DFT results

[PBEsol] Mn6PbGe (P-6m2): ρ_calc = 9.864 g/cm³, avg. NN distance rNN = 2.497 angstrom, cell parameter a = 5.309 angstrom, unit-cell edge length c = 4.203 angstrom, mean bond length between the Mn site and its 12 nearest neighbours = 2.619 angstrom
[PBEsol] InLiO (P4̄2m, tetragonal): ρ_calc = 4.663 g/cm³, avg. NN distance rNN = 1.992 angstrom, cell parameter a = 4.799 angstrom, unit-cell edge length c = 8.521 angstrom, mean bond length between the Li site and its 2 nearest neighbours = 1.846 angstrom
[PBE] In₂GaNAs₂ (Imm2, orthorhombic): ρ_calc = 5.731 g/cm³, avg. NN distance rNN = 2.287 angstrom, cell parameter a = 3.915 angstrom, unit cell dimension b = 12.22 angstrom, unit-cell edge length c = 5.610 angstrom, mean bond length between the N site and its 4 nearest neighbours = 2.189 angstrom
[PBEsol] Ta₂RuFe (P4/mmm, tetragonal): ρ_calc = 14.57 g/cm³, avg. NN distance rNN = 2.658 angstrom, cell parameter a = 3.070 angstrom, unit-cell edge length c = 6.275 angstrom, mean bond length between the Ta site and its 14 nearest neighbours = 2.856 angstrom